At the GGA-PBE level, BaIrIn (space group P4/nmm) shows an E_form of -0.3 eV/atom.
At the r²SCAN level, alpha-BiB3O6 (space group C2) shows a D_calc of 4.93 g/cm³, an energy relative to competing phases of 12 meV atom⁻¹ and a crystal binding energy relative to isolated atoms of 6.09 eV/atom. Experimentally, it has a density of 4.9 g/cm³.
According to r²SCAN, As4Cs6LaO16Sc (space group Pm, No. 6) has a mean atomic volume of 18 Å³/atom.
According to VASP (PBEsol with hybrid band edges), GaN, doped with 10^17.7 cm⁻³ Mg, grown at 1400 °C with anion share 1 has an acceptor ionisation energy of 0.529 eV.
According to r²SCAN, yttrium orthoaluminate (YAlO3) (space group R-3c, No. 167) has an E_form of -3.6 eV/atom. Measurements on YAlO3 (perovskite, Pnma) find a formation enthalpy of -3.7589 eV/atom (298 K).
At the r²SCAN+rVV10 level, the (110) surface of BaIr2Ge2 (space group P21/c) shows a surface energy γ of 1.1 J/m^2.
At the r²SCAN+rVV10 level, RbYTe2 (space group P63/mmc) shows a mean atomic volume of 37 Å³/atom.
At the HSE level, CaCl6MgRb2 (space group I4/m, No. 87) shows a theoretical E_gap of 6.7 eV.